First-principles data

## ordered Sn$_{0.5}$Ge$_{0.5}$Se (space group Cm)
r2SCAN+rVV10 results
average distance from Ge to its 3 nearest neighbors: 2.576 angstrom
average distance from Sn to its 3 nearest neighbors: 2.737 angstrom